{"compound": "Ga3In3S3SeTe2", "system": "freestanding sheet", "method": "DFT-PBEsol", "remark": "doubtful: the cell and its end members may not have kept one structure", "alloy formation energy referenced to the corresponding InGaSSe and InGaSTe sheets [meV per atom]": -3.267}
{"compound": "Ga3In3S3Se2Te", "system": "freestanding sheet", "method": "hybrid DFT (HSE06)", "remark": "doubtful: it includes the strain energy of another functional's geometry", "alloy formation energy referenced to the corresponding InGaSSe and InGaSTe sheets [meV per atom]": -2.788}